Formula & Case & Functional & Remark & a-axis optical mass m*$_{opt}$ (undoped host, rigid bands, same electron concentration) [m0] & Optical effective mass along b of the undoped host in the rigid-band approximation at the same electron concentration [m0] & c*-axis optical effective mass of the pure host with the Fermi level rigidly shifted to give the same electron density [m0] \\
\hline
monoclinic β-Ga$_2$O$_3$ (C2/m) with 5.56% of the O atoms replaced by F (3.2×10²¹ cm⁻³) & periodic array of neutral dopants, site beside 3 Ga (1 of them tetrahedral), at the undoped r2SCAN lattice, site symmetry m, no spin-orbit coupling & r2SCAN & the same calculation in HSE06 missed its lab check; another form is close in energy, and other methods may prefer it & 0.625 & 0.583 & 0.574 \\